First-principles data

trigonal calcium copper arsenide (CaCu2As2) in #164, (11-20) surface, film thickness 4.0 Å / DFT (LDA) / work function: 4.3 eV
tetragonal rubidium cadmium tin telluride (Rb2CdSnTe4) in #121, (1 0 0) surface, film thickness 13.1 Å / DFT-PBEsol / surface energy: 0.2 J/m2
tetragonal ordered Mg0.4Cd0.6Se0.4Te0.6 in #119, (1 0 0) surface, film thickness 4.5 Å / DFT-PBEsol / surface energy: 0.3 J/m2
BN in F-43m, Pb substituting for B, 1 in 27 / DFT (LDA) (remark: doubtful: it includes the strain energy of another functional's geometry) / substitution energy: 16.4 eV